Formula & System & Method & Remark & Energy change from the stoichiometric interface, relative to N$_2$ and O$_2$ at 0 K, uncorrected [eV per N replaced] \\
\hline
a shorted capacitor of wurtzite Al0.67Sc0.33N (0001) between Pt(111) electrodes & 8 cation planes thick, ordered alloy with zigzag chains of the rarer cation, fcc Pt strained to fit the film, abrupt single-domain model, with 1 N removed and 1 O added for each outermost cation at its top interface, polarized toward the top interface & r²SCAN+rVV10 & not checked against measurements; includes any change in the interface's reconstruction & -3.10 \\